Crystal; Symmetry; Functional; Result
La5As4Te; Immm; r²SCAN+rVV10; "daylight through a 10 nm film 46 %; width of hyperbolic range 0.00 eV; mean interband ε2 from 800 to 2500 nm 0.89"
Cs3TaSe4; Pnma; r²SCAN+SOC; "valence spin splitting 0.00 meV; valence spin splitting coefficient α 0.00 eV Å; conduction spin splitting 0.00 meV; conduction spin splitting coefficient α 0.00 eV Å"